Within B3LYP-D4/C-PCM with no outer waters, the [CoF(OH)(H₂O)₄]⁺ cation in water (octahedral, singlet) is found to have a Co–F bond length of 1.823 Å, a bond length R(Co–OH) of 1.836 Å, a shortest Co–O(water) distance of 1.932 Å and a longest Co–O(H2O) bond of 1.991 Å.